Computed values

| formula | symmetry | case | functional | remark | effective mass of electrons [m_e] |
|---|---|---|---|---|---|
| Ga4Cl7 | #166 | - | mBJ | - | 1.05 |
| cadmium silicon arsenide | #122 | with the lattice vectors of ZnSiAs2 | PBE+D2 | - | 0.08 |
| ScBa2NbO6 | #123 | (001)-plane biaxial strain: +4.5% | PBEsol | doubtful | 0.47 |
| MgZnSn2O6 | R3 | - | PBE+D3 | - | 0.21 |